{"formula": "Si: the Si(001) surface with 1 Al and 3 N added, structure afe712", "xc": "PBEsol", "E − E_initial [eV]": -4.05}
{"formula": "HfO2: polar orthorhombic HfO2 with 1 C and 3 Si added, and 3 Hf removed, structure dd4fb5", "xc": "r²SCAN", "E − E_initial [eV]": -1.66}
{"formula": "SiO2: α-quartz with 2 N and 1 O added, structure 50bbee", "xc": "r²SCAN", "E − E_initial [eV]": -10.14}
{"formula": "GaN: GaN with 1 Al and 2 H added, and 1 Ga removed, in charge state +2, structure fbb4e1", "xc": "PBEsol", "E − E_initial [eV]": -0.21}